Hf2GaSb3 in P-4m2
functional: r2SCAN
resistivity at 300 K: 29.0 μΩ cm

Sr3Ga2P4 in C2/c
functional: HSE06 with spin–orbit coupling
undoped Seebeck coefficient (best conducting, 900 K): 618 μV/K
undoped Seebeck coefficient (second, 900 K): -136 μV/K
undoped Seebeck coefficient (third, 900 K): 43 μV/K

SrZn(AsO4)(OH) in P212121
functional: r2SCAN
electronic permittivity: 3.19
ionic permittivity: 6.75
refractive index: 1.79
birefringence: 0.022
reflectance below the gap: 0.080
electronic polarisability: 10.8 Å³ per formula unit

Zn4TeSe2S in I-42m, mobile electrons
functional: HSE06 with spin–orbit coupling
highest power factor over relaxation time (300 K): 1.5 ×10¹⁰ W/(m K² s)
highest power factor over relaxation time (600 K): 4.2 ×10¹⁰ W/(m K² s)
highest power factor over relaxation time (900 K): 7.5 ×10¹⁰ W/(m K² s)

Ba3Mn2S6 in I4/mmm
functional: r²SCAN+rVV10
highest phonon frequency: 348 cm-1
mean phonon frequency: 160 cm-1
Debye temperature of the mean phonon frequency: 308 K
widest phonon gap: 0 cm-1
zero point energy: 29.8 meV/atom
isochoric specific heat at 298 K: 0.362 J/(g K)

SbO2F in Cc, electrons
functional: HSE06 with spin–orbit coupling
Seebeck coefficient at 900 K (doping 1e+18 per cm³): -539 μV/K
Seebeck coefficient at 900 K (doping 1e+19 per cm³): -343 μV/K
Seebeck coefficient at 900 K (doping 1e+20 per cm³): -161 μV/K

Ti3O in P-31c
functional: r2SCAN
thermal pressure at 300 K (a): 3.3 MPa/K
thermal pressure at 300 K (b): 3.3 MPa/K
thermal pressure at 300 K (c): 4.1 MPa/K

SrCaMgSbAs in Cmc21
functional: r²SCAN+rVV10 and r²SCAN
elastic constant (C11): 97.2 GPa
elastic constant (C12): 34.4 GPa
elastic constant (C13): 20.5 GPa
elastic constant (C22): 81.2 GPa
elastic constant (C23): 17.6 GPa
elastic constant (C33): 74.9 GPa